r2SCAN run on Sc2Ti2O7 [Fd-3m] finished: modulus of rigidity = 107.1 GPa, elastic modulus = 275 GPa